Formula, Symmetry, Method, Remark, Result
monoclinic Zn2Ge2As3P, "C2, #5", r2SCAN, signs depend on the cell's orientation, electrons' part of the Pockels coefficient (r61) 3.55 pm/V; electrons' part of the Pockels coefficient (r12) 3.43 pm/V; electrons' part of the Pockels coefficient (r43) -3.16 pm/V; electrons' part of the Pockels coefficient (r32) -3.14 pm/V; electrons' part of the Pockels coefficient (r41) -2.77 pm/V; electrons' part of the Pockels coefficient (r63) -2.62 pm/V
monoclinic LaInGeS4, "P2_1, #4", r2SCAN and r2SCAN+rVV10, signs depend on the cell's orientation, electrons' part of the Pockels coefficient (r32) -0.83 pm/V; electrons' part of the Pockels coefficient (r22) 0.75 pm/V; electrons' part of the Pockels coefficient (r12) -0.54 pm/V; electrons' part of the Pockels coefficient (r61) -0.60 pm/V; electrons' part of the Pockels coefficient (r52) 0.49 pm/V; electrons' part of the Pockels coefficient (r43) -0.96 pm/V
cubic MoSBr, "F-43m, #216", r2SCAN, signs depend on the cell's orientation, electrons' part of the Pockels coefficient (r41) -2.21 pm/V
rhombohedral ordered CdSe0.2S0.8, "R3m, #160", r2SCAN and r2SCAN+rVV10, signs depend on the cell's orientation, electrons' part of the Pockels coefficient (r33) -2.65 pm/V; electrons' part of the Pockels coefficient (r22) 1.77 pm/V; electrons' part of the Pockels coefficient (r13) 1.10 pm/V; electrons' part of the Pockels coefficient (r51) 1.10 pm/V
rhombohedral MgPtO3, "R3c, #161", r2SCAN, signs depend on the cell's orientation, electrons' part of the Pockels coefficient (r33) -0.55 pm/V; electrons' part of the Pockels coefficient (r22) 1.25 pm/V; electrons' part of the Pockels coefficient (r51) 0.88 pm/V; electrons' part of the Pockels coefficient (r13) 0.96 pm/V
trigonal WMo3Se2S6, "P3m1, #156", r2SCAN and r2SCAN+rVV10, signs depend on the cell's orientation, electrons' part of the Pockels coefficient (r33) -0.19 pm/V; electrons' part of the Pockels coefficient (r22) 0.16 pm/V; electrons' part of the Pockels coefficient (r51) -0.06 pm/V; electrons' part of the Pockels coefficient (r13) -0.03 pm/V
Na4MgGe2Se6, C2, r2SCAN, signs depend on the cell's orientation, electrons' part of the Pockels coefficient (r22) -1.60 pm/V; electrons' part of the Pockels coefficient (r32) 0.45 pm/V; electrons' part of the Pockels coefficient (r52) -0.13 pm/V; electrons' part of the Pockels coefficient (r61) 0.24 pm/V; electrons' part of the Pockels coefficient (r41) -0.13 pm/V; electrons' part of the Pockels coefficient (r43) 0.40 pm/V
monoclinic MgBe2S3, "Cc, #9", r2SCAN, signs depend on the cell's orientation, electrons' part of the Pockels coefficient (r33) 0.36 pm/V; electrons' part of the Pockels coefficient (r11) -0.37 pm/V; electrons' part of the Pockels coefficient (r21) 0.35 pm/V; electrons' part of the Pockels coefficient (r62) 0.35 pm/V; electrons' part of the Pockels coefficient (r42) -0.26 pm/V; electrons' part of the Pockels coefficient (r51) -0.26 pm/V